First-principles data

With PBE, we obtain for InAlO₃ (P6₃/mmc, #194) (under 9 GPa) a change in volume of -4.374 %. Calculations on ordered GeS₀.₅Se₀.₅ (Pmn2₁, #31) (biaxially strained by -1.2% in the (010) plane) with rev-vdW-DF2 yield an energy relative to the unstrained cell of 2.132 meV/atom and a mean in-plane stress, positive in tension of -1.270 GPa. With PBEsol, we obtain for delafossite ScCuO2 (R-3m) (+2.4% uniaxial strain along [0001], other dimensions held) a static dielectric constant of 14. With PBE, we obtain for NiZn (Pm-3m, #221) (in the AgZn lattice) a density of states within about 0.2 eV of the Fermi level of 0.715 states/eV per atom, a mean Fermi velocity of 3.920 10⁵ m/s and a largest spin moment on one atom of 0.000 μB.